Computed values

* amorphous indium zinc oxide (1:1 In:Zn) with one O replaced by Cl, on a threefold-coordinated O site with In neighbors at 2.08, 2.12 and 2.15 Å in the pristine host: HSE06 (relaxed in HSE06) (remark: a learned potential made the glass; not checked against measurements; one site in one model; one of its charges may have a lower form; may include the glass's own relaxation; includes a lasting rearrangement of the glass) (+/-) CTL below the CBM -0.66 eV
* an O vacancy in amorphous In-Ga-Zn oxide (In:Ga:Zn = 1:2:1), 171-atom sample no. 8: HISS (remark: a learned potential made the glass; not checked against measurements) Ec − E(+2/0), lowest-energy site for each charge state 0.39 eV
* self-trapped holes (a peroxide at charge +2) in amorphous Ga-Zn oxide (Ga:Zn = 2:1), mean over sites at the top of the valence band: HSE06 (relaxed in HSE06) (remark: a learned potential made the glass; not checked against measurements, and a related check on crystals missed) (2+/0) CTL below the CBM 2.43 eV, (2+/+) CTL below the CBM 2.14 eV, donor ionization energy (+/0) 2.71 eV, (2+/0) CTL above the VBM 0.70 eV, (2+/+) CTL above the VBM 0.99 eV, (+/0) CTL above the VBM 0.41 eV